Calculated properties

According to PBEsol ΔSCF on r2SCAN+rVV10 geometries, a surface W atom (bonded to 10 W, and to Si of the adsorbate; level with the adsorbate-free surface's top heavy atom) beside reacted SiMe3Cl (split into C3H9Si (on W) and Cl (on W)) on uncovered (110) face of tungsten (coverage 0.88 × 10¹⁴ cm⁻²) (remark: its lab check passed, but had no case like this; other products may be lower) has a BE(W 4f7/2) relative to the Fermi edge with single-line experimental calibration of 31.08 eV and a binding energy offset of the tungsten 4f7/2 photoemission peak from the substrate's own peak of -0.31 eV.